DFT results

## GdBi7In8S24 in Cm
HSEsol results
magnetization M: 0.17 μB/atom

## CdZn3Sn4N8 in P1, triclinic
r2SCAN+rVV10 results
magnetization M: 0.00 μB/atom

## Ti9Pt2C8 in I4/mmm, tetragonal
r²SCAN results
magnetization M: 0.00 μB/atom

## CsBa7Zr8O24 in Pm-3m
r²SCAN results
magnetization M: 0.00 μB/atom

## MnPd6Bi in R-3m, rhombohedral
r²SCAN results
remark: the magnetic order is undecided
magnetization M: 0.61 μB/atom

## Li7YZr2N6 in P-31m, trigonal
r²SCAN results
magnetization M: 0.00 μB/atom

## Bi2TeO6 in P2_12_12_1, orthorhombic
r²SCAN results
magnetization M: 0.00 μB/atom

## LiSrAl2N3 in P6_3/mmc, hexagonal
r²SCAN results
magnetization M: 0.00 μB/atom

## KLiAgAsS4 in I-4, tetragonal
r2SCAN+rVV10 results
magnetization M: 0.00 μB/atom

## CeYN2 in R-3m, rhombohedral
r²SCAN results
remark: the magnetic order is undecided
magnetization M: 0.00 μB/atom

## Ag3AuIn2(SO4)6 in P-1, triclinic
r2SCANh results
magnetization M: 0.00 μB/atom

## GdInO3 in P63cm
r²SCAN results
remark: the magnetic order is undecided
magnetization M: 0.47 μB/atom

## CeZr2N4 in Cmcm, orthorhombic
r²SCAN results
magnetization M: 0.00 μB/atom

## Ca2Mg3Au9 in C222, orthorhombic
r²SCAN results
magnetization M: 0.00 μB/atom

## AlVO4 in P3_121, trigonal
r2SCANh results
magnetization M: 0.00 μB/atom

## AlN
HSEsol results
magnetization M: 0.00 μB/atom

## Ba3Bi2O8 in R-3m
PBEsol results
magnetization M: 0.00 μB/atom

## YRu6As4 in P-6m2, hexagonal
r²SCAN results
magnetization M: 0.00 μB/atom

## Ba2Si3O8 in P2_1, monoclinic
r²SCAN results
magnetization M: 0.00 μB/atom

## Li10Sr5Ge4SiO20 in P1, triclinic
r²SCAN results
magnetization M: 0.00 μB/atom

## Zr3Te2 in I4/mmm
r2SCAN+rVV10 results
magnetization M: 0.00 μB/atom

## MgIrAl2 in P4/mmm, tetragonal
r2SCAN+rVV10 results
magnetization M: 0.00 μB/atom

## wurtzite-derived MgGeN2
r²SCAN results
magnetization M: 0.00 μB/atom

## CuNiMn2S4 in I-42m, tetragonal
r²SCAN results
magnetization M: 0.88 μB/atom

## BaCe4O6 in Cmcm, orthorhombic
PBEsol results
remark: the magnetic order is undecided
magnetization M: 0.00 μB/atom

## Rb17Sc3In16Hf2O40 in Pm, monoclinic
r²SCAN results
magnetization M: 0.00 μB/atom

## NaCo3O6 in Cmcm, orthorhombic
r²SCAN results
remark: the magnetic order is undecided
magnetization M: 0.00 μB/atom

## Ti2WO7 in C2/m
r2SCAN+U results
magnetization M: 0.00 μB/atom

## LiGaSe2 in P3m1, trigonal
r2SCAN+rVV10 results
magnetization M: 0.00 μB/atom

## ZrN in R-3m, rhombohedral
r²SCAN results
magnetization M: 0.00 μB/atom

## BiInSn6Te8 in Fm-3m, cubic
r²SCAN results
magnetization M: 0.00 μB/atom

## Sr8As2Te5 in R-3m, rhombohedral
r2SCAN+rVV10 results
magnetization M: 0.00 μB/atom